Simulation summary

formula; symmetry; case; theory; computed direct gap Eg,dir [eV]
tetragonal zircon BiVO4; I41/amd; -; vdW-DF; 2.742
GaAl3N3P; #156; (11-20) surface, 8.2 Å thin film; DFT-PBE; 1.036